Calculated properties

* KPbFeOF6 (P2_1/m): r²SCAN+U distance to the next valence band of its spin 0.01 eV
* BaN (P-1): r²SCAN+rVV10 computed band gap 0.00 eV
* Sc3IrGe3 (Cmcm), 193Ir Mössbauer spectrum: r2SCAN quadrupole splitting (Ir) 1.58 mm/s, field gradient Vzz (Ir) 9.79 ×10²¹ V/m², field gradient's asymmetry (Ir) 0.53
* Ca5P3 (I4/mcm): r²SCAN+rVV10 mean electron effective mass 0.78 electron masses
* Cs4AuHCl2 (P2/m): r²SCAN+rVV10 field gradient Vzz (Au) 1.01 ×10²¹ V/m², field gradient's asymmetry (Au) 0.02, quadrupole coupling size (Au) 13.3 MHz, highest NQR line (Au) 6.67 MHz
* Mg2ZnO3 (Cmc2_1), vanadium incorporated on the magnesium sublattice, growth conditions most conducive to defect formation: r²SCAN with HSE06 band edges (remark: further charges may be stable) formation energy with Fermi level in mid gap -0.53 eV
* La11Au4In9 (Cmmm), 197Au Mössbauer spectrum: r2SCAN quadrupole splitting (Au) 3.04 mm/s, field gradient Vzz (Au) 28.3 ×10²¹ V/m², field gradient's asymmetry (Au) 0.28
* La6WO12 (R-3), lanthanum antisite on the tungsten site, growth conditions most conducive to defect formation: r²SCAN with HSE06 band edges (remark: further charges may be stable) formation energy with Fermi level in mid gap -0.08 eV
* MnNi2Cu (P4/mmm): r²SCAN + spin-orbit coupling magnetic anisotropy constant -0.18 MJ/m³, magnetic anisotropy energy -0.017 meV per magnetic atom
* VNi2B4 (Immm): r2SCAN lowest plasmon 23.83 eV, width of hyperbolic range 0.00 eV
* copper diphosphide (P2_1/c), geometry optimized with r2SCAN: G0W0 from r²SCAN computed least direct gap 1.46 eV
* Ag(AsF6)F (Pnma): r²SCAN shifted to the HSE06 gap Abbe number 4.7